First-principles data

crystal, functional, distance to the nearest Pd atom (at the easiest hop's saddle) [Å], height above the clean surface's outermost atom (at the easiest hop's saddle) [Å], Bader charge (at the easiest hop's saddle) [e], magnitude of its Hirshfeld spin moment (at the easiest hop's saddle) [μB]
Ta/Pd(111) (single adatom), PBEsol, 2.28, 1.54, 1.19, 0.00